First-principles data

In experiments on Li2SnO3 (β, C2/c), the density is 4.98 g/cm³ (single crystal, X-ray density, X-ray diffraction). lithium stannate in C2/c, monoclinic was studied in DFT-PBE, where its density equals 4.936 g/cm³, its mean distance to the nearest neighbour equals 2.080 Å, its lattice constant a equals 5.443 Å, its lattice constant b equals 8.997 Å, its lattice constant c equals 5.387 Å and its β of the conventional cell equals 112.9 °.
Within DFT-PBE, ZnCdSSe in P3m1, trigonal is found to have a lattice constant a of 4.120 Å, a lattice constant c of 6.759 Å, a density of 4.827 g/cm³ and a mean distance to the nearest neighbour of 2.442 Å.
Within DFT-PBE, SiC4 in R3m, rhombohedral ((0001) in-plane biaxial strain of -1%) is found to have an energy relative to the unstrained cell of 3.756 meV/atom and a mean in-plane stress, positive in tension of -7.758 GPa.
Within HSE06@PBE, Bi2Sb2Se3STe2 in Pm, monoclinic (applied [100]–[010] shear of +0.75%) is found to have a computed band gap of 0.92 eV.
MnPt2Fe in Pmmm, orthorhombic was studied in DFT-PBEsol, where its density of states within about 0.4 eV of the Fermi level equals 0.682 states/eV per atom and its largest spin moment on one atom equals 3.396 μB.
CoNiB2 in P21/m was studied in PET-OMAD-S (machine-learned potential), where its volume equals 7.7 Å³ per atom.
Within DFT-PBE, Zn3CdSeSTe2 in Cm, monoclinic is found to have a volume of 27.0 Å³ per atom.
Within DFT (LDA), Ge2BiSb3Se8 in R3m, rhombohedral is found to have a formation energy of -0.28 eV per atom.
ordered ZnS0.5Se0.5 in P3m1, trigonal ([11-20] axis strained uniaxially by +3%) was studied in DFT-PBE, where its volume equals 22.1 Å³ per atom.
AuHf2 in I4/mmm, tetragonal ((001) in-plane biaxial strain of +0.75%) was studied in DFT-PBEsol (remark: without LO-TO splitting), where its highest zone-center phonon equals 167 cm⁻¹.
Within SCAN, Hf8C5 in R-3m, rhombohedral is found to have a volume of 14.9 Å³ per atom.
Within PET-MAD-S 1.6 (machine-learned potential), NbTiN2 in Pmm2, orthorhombic is found to have a bulk modulus of 258 GPa.
Within LAK, AuKC2N2 in R-3, rhombohedral is found to have a computed band gap of 2.97 eV.
magnesium silicon nitride in P-6m2, hexagonal was studied in DFT-PBE, where its density of states within about 0.2 eV of the Fermi level equals 0.647 states/eV per atom and its mean Fermi velocity equals 2.152 10⁵ m/s.
PtHf4C4Sn in P3m1 was studied in PET-OMat-S (machine-learned potential), where its lowest optical phonon at the zone centre (negative if imaginary) equals 31.54 cm⁻¹.
Within DFT-PBEsol, ZnCdSiGeO6 in R3, rhombohedral is found to have a computed band gap of 2.36 eV.